Computed values

- Al on the Ni site at the (111) twin boundary in MnP-type NiSi, 1 solute atom per 1.14 nm²: RPBE (remark: not checked against measurements) segregation energy from a substitutional site in bulk NiSi (negative if bound) (most stable site) -1.16 eV